{"formula": "single Ir adatom at an Ni-substituted B-type step of Ir(111), with every second edge atom replaced by Ni", "xc": "PBEsol", "remark": "the adatom is metastable, as it's lower once it enters or rearranges the surface; the added element's arrangement is assumed", "distance to the nearest Ir atom (at the step's foot) [Å]": 2.50, "Bader charge (at the step's foot) [e]": -0.10, "magnitude of its Hirshfeld spin moment (at the step's foot) [μB]": 0.00}